gas-phase reaction ZnHI → ZnH + I; ωB97M(2)//PBE0-D3(BJ); bond dissociation enthalpy at 298 K: 337.4 kJ/mol
gas-phase reaction Li(acac) → Li + acac, acac: acetylacetonato; PBE0-D3(BJ) (remark: not checked against measurements); bond dissociation enthalpy at 298 K: 467.8 kJ/mol; reaction entropy at 298 K and 1 bar: 143 J/(mol K)
gas-phase reaction WCl5(NCMe) → WCl5 + MeCN, NCMe: acetonitrile; r2SCAN-D4//PBE0-D3(BJ) (remark: this method missed its lab check; spin-orbit coupling is treated only roughly); bond dissociation enthalpy at 298 K: 78.0 kJ/mol
gas-phase reaction GeMe3(SiH3) → GeMe3 + SiH3; PBE0-D3(BJ); bond dissociation enthalpy at 298 K: 300.6 kJ/mol; reaction entropy at 298 K and 1 bar: 163 J/(mol K)
the gas-phase reaction Hf(MeCp)Me3 → Hf(MeCp)Me2 + Me; r2SCAN-D4//PBE0-D3(BJ) (remark: not checked against measurements); bond dissociation enthalpy at 298 K: 307.1 kJ/mol
gas-phase reaction TiF2Cl2 → TiFCl2 + F; ωB97M(2)//PBE0-D3(BJ); bond dissociation enthalpy at 298 K: 534.2 kJ/mol
the gas-phase reaction SiH2(NH2Me) → SiH2 + MeNH2; ωB97M(2)//PBE0-D3(BJ) (remark: not checked against measurements); bond dissociation enthalpy at 298 K: 130.7 kJ/mol
gas-phase reaction ZnH(SiH3) → Zn(SiH3) + H; CCSD(T)//PBE0-D3(BJ); bond dissociation enthalpy at 298 K: 327.0 kJ/mol
gas-phase reaction WCl3(NMe2)3 → WCl3(NMe2)2 + NMe2; r2SCAN-D4//PBE0-D3(BJ) (remark: not checked against measurements); bond dissociation enthalpy at 298 K: 206.0 kJ/mol
gas-phase reaction BiH2(OSiMe3) → BiH2 + OSiMe3; ωB97M-V//PBE0-D3(BJ) (remark: not checked against measurements); bond dissociation enthalpy at 298 K: 291.9 kJ/mol; Gibbs energy of reaction at 298 K and 1 bar: 244 kJ/mol; Gibbs energy of reaction at 500 K and 1 bar: 209 kJ/mol; Gibbs energy of reaction at 700 K and 1 bar: 175 kJ/mol
gas-phase reaction W(PF3)5 → W(PF3)4 + PF3; ωB97M(2)//PBE0-D3(BJ) (remark: this method missed its lab check); bond dissociation enthalpy at 298 K: 196.7 kJ/mol
the gas-phase reaction IrCp(CO)2 → IrCp(CO) + CO; PBE0-D3(BJ) (remark: not checked against measurements; a ground state's spin is unsure); bond dissociation enthalpy at 298 K: 298.5 kJ/mol; reaction entropy at 298 K and 1 bar: 167 J/(mol K)